First-principles data

Q: What does PBEsol give for a sheet of SnPtSe3S?
A: The alloy formation energy referenced to the corresponding SnPtS$_4$ and SnPtSe$_4$ sheets is 10.25 meV per atom.